First-principles data

Q: What does HISS give for VBiO5 (space group No. 15) (remark: without LO-TO splitting)?
A: The highest-frequency Γ mode without LO–TO splitting is 991 cm⁻¹.

Task: estimate the optB88-vdW result for CsSrAs (space group No. 129).
Answer: enthalpy of formation -0.93 eV atom⁻¹

Q: What does PET-OMAD-S (machine-learned potential) give for Na8SeO3 (space group No. 221)?
A: The bulk modulus B0 is 37 GPa.

Q: What does PBEsol give for MgZn3Se2Te2 (space group P3m1)?
A: The mean atomic volume is 26.3 A^3/atom.